Calculated properties

| Formula | Space group | Case | Theory | Lowest principal value of ρe-ph at 300 K from r2SCAN with any correction for spin-orbit interaction [uOhm cm] | r2SCAN electrical resistivity anisotropy ratio (max/min, including any SOC correction) | r2SCAN Ziman electron-phonon resistivity at 77 K, SOC-corrected where applicable [uOhm cm] | Temperature coefficient of the phonon-limited resistivity at 300 K [% per K] | r2SCAN Drude scattering time τ of electrons at 300 K, including any SOC correction [fs] | r²SCAN intraband plasma frequency with spin-orbit coupling correction, if any [eV] |
|---|---|---|---|---|---|---|---|---|---|
| Sc₄TiN₅ | C2/m | spin-orbit: if heavy | r2SCAN | 16.79 | 1.35 | 0.87 | 0.501 | 17.2 | 3.91 |